First-principles data

At the r²SCAN+rVV10 level, K4Pu3HfTe8 [R-3m] shows a mean Bader basin volume V_Bader of K of 22.4 Å3, a mean Bader basin volume V_Bader of Pu of 23.9 Å3, a mean Bader basin volume V_Bader of Hf of 15.8 Å3 and a mean Bader basin volume V_Bader of Te of 48.7 Å3.
According to hybrid DFT (HSE06), C₄H₉Br₃FMnN [P2₁, No. 4] has a calculated direct band gap of 5.06 eV.
At the r²SCAN+U level, Fr₃CaMn₂F₉ [P-3m1, No. 164] shows a net spin moment of 0.00 μB/atom.
According to DFT (r2SCAN), Zr₃NiPt₂Ga₂Al [Amm2, No. 38] has an average interband contribution to Im(ε) in the 800–2500 nm range of 26.